Simulation summary

At the PBEsol level, the (11-20) facet of rhombohedral BaLa2Pt (R-3m, no. 166) (4.2-Å-thick slab) shows a density of states within about 0.2 eV of the Fermi level of 1.562 states/eV per atom. According to optB88-vdW, orthorhombic Cs2PdH2 (Pnnm, no. 58) has a calculated band gap of 1.69 eV. At the r2SCAN level, the (110) surface of ThTlTe2Br (P21/m) (8.0 Å film) shows a mean distance to the nearest neighbour of 2.925 Å, a distance between the film's outermost nuclei of 7.479 Å and a shortest distance between two atoms of 2.751 Å. At the HSE06 level, the (110) facet of Heusler HfPd2Sn (Fm-3m, no. 225) (6.9-Å-thick slab) shows a work function of 4.31 eV. At the LDA level, a two-dimensional crystal of TeAsCl (remark: doubtful) shows an ionization energy of 5.61 eV. At the HSE12s level, a substitutional aluminum impurity at the nickel site in orthorhombic NiBiTe (Pmn2_1, no. 31) (1 in every 8 substituted) shows a density of states within about 0.4 eV of the Fermi level of 0.374 states/eV per atom. According to rVV10, Ga6N3P2As (C222) (remark: doubtful: it includes the strain energy of another functional's geometry) has a formation energy of -0.25 eV per atom. At the EV93 level, the (101) facet of tetragonal BaAl2Ge2 (I4/mmm, no. 139) (16.1-Å-thick slab) shows a density of states within about 0.2 eV of the Fermi level of 0.265 states/eV per atom. At the PBEsol level, the (110) facet of cubic VIrCoAl (F-43m, no. 216) (6.2-Å-thick slab) shows a work function of 4.81 eV. At the optPBE-vdW level, the (11-20) surface of Au3AgZn4 (R-3m) (4.4 Å film) shows a work function of 4.72 eV. According to r2SCAN+rVV10, the (100) facet of orthorhombic Fe2Pt3 (Fdd2, no. 43) (9.2-Å-thick slab) has a density of states within about 0.2 eV of the Fermi level of 0.636 states/eV per atom, a spin polarisation near the Fermi level of -48.65 % and a largest spin moment on one atom of 3.447 μB. At the r2SCAN level, a neutral tin vacancy in cubic V6SnGe (Pm-3, no. 200) (32 atoms per supercell) shows a density of states within about 0.4 eV of the Fermi level of 1.289 states/eV per atom. At the PBEsol level, a substitutional magnesium impurity at the bismuth site in tetragonal Pd6ZnBi (P4/mmm, no. 123) (1 in every 4 substituted) shows a substitution energy of -0.56 eV. At the r2SCAN level, rhombohedral Zn3Al4Ga (R-3m, no. 166) shows a volume of 15.5 Å³ per atom. At the HSE06 level, the (100) facet of monoclinic TlCuBiCl6 (C2, no. 5) (3.5-Å-thick slab) shows a surface energy of 0.14 J/m². At the SevenNet-l3i5+D3(BJ) (machine-learned potential) level, Sc4TeSe5 (C2) shows a formation energy of -1.61 eV per atom. At the r2SCAN+rVV10 level, a substitutional nitrogen impurity at the oxygen site (next to 1 Mo) in natrochalcite-type NaH3Co2Mo2O10 (1 in every 20 substituted) shows a net spin moment of the cell of 13 μB and a largest spin moment on one atom of 2.761 μB. At the r2SCAN level, Pb substituting for Ir in Sr4IrO6 (R-3c) (1 in 4) shows a substitution energy of 0.15 eV. According to r2SCAN, a substitutional iron impurity at the manganese site in hexagonal Mn3Al10 (P6_3/mmc, no. 194) (1 in every 6 substituted) has a lattice constant a of 7.493 Å, a lattice constant c of 7.834 Å, a mean distance from the doped site to its 12 nearest neighbours of 2.613 Å and a change in volume per atom of -0.378 %. At the r2SCAN level, triclinic Mg9AlPd4Cu2 (P1, no. 1) (closely spaced dopants) (remark: doubtful: the reference from which the result counts may be unsound) shows an interaction energy of the pair (negative for attraction) of 0.085 eV. At the HSE06 level, Ca3Hg2As2P2 (Cm) shows a volume of 23.3 Å³ per atom. According to r2SCAN+D3(BJ), Hf3Zr2S5Se5 (Cm) has a mean spacing of the layers of 6.053 Å. According to PBEsol, the (110) surface of Mn3Pt2Ni5 (Pmmm) (4.2 Å film) has a magnetic moment of 1.45 μB per atom. According to HSE06, BaLaNi2As2 (P-3m1) has a calculated band gap of 0.00 eV. At the LDA level, Nb substituting for Ta in Ta2Ru5As (Pbam) (1 in 8) (remark: doubtful: it includes the strain energy of another functional's geometry) shows a substitution energy of 0.28 eV. At the r2SCAN+D3(BJ)-ATM level, the (100) surface of Li2AcBS4 (I-42m) (6.3 Å film) shows a surface energy of 0.92 J/m². According to r2SCAN+D3(BJ)-ATM, a neutral yttrium vacancy in orthorhombic YTaO4 (yttrium tantalate) (Pmn2_1, no. 31) (24-atom simulation cell, with respect to the elemental phases) has a formation energy of 13.46 eV. According to HSE06, monoclinic NaVF4 (P2_1/c, no. 14) has a lattice constant a of 7.982 Å, a lattice constant b of 5.338 Å, a lattice constant c of 7.582 Å, a density of 3.152 g/cm³, a mean distance to the nearest neighbour of 1.966 Å and a β of the conventional cell of 102.1 °. According to r2SCAN+D3(BJ)-ATM, the (010) facet of orthorhombic TiMoAl2 (Imm2, no. 44) (12.6-Å-thick slab) has a work function of 4.32 eV. At the PBEsol level, a neutral rhodium vacancy (4-fold site) in tetragonal CaRh2Ge2 (P4/nmm, no. 129) (30 atoms per supercell) shows a density of states within about 0.4 eV of the Fermi level of 0.478 states/eV per atom. At the vdW-DF2 level, a substitutional molybdenum impurity at the tantalum site in monoclinic MgSc2TaN4 (P2/m, no. 10) (1 in every 4 substituted) shows a density of states within about 0.4 eV of the Fermi level of 0.187 states/eV per atom. According to LDA, a substitutional arsenic impurity at the phosphorus site in orthorhombic BaPd2PSb (Fmmm, no. 69) (1 in every 6 substituted) (remark: doubtful: it includes the strain energy of another functional's geometry) has a substitution energy of 0.07 eV.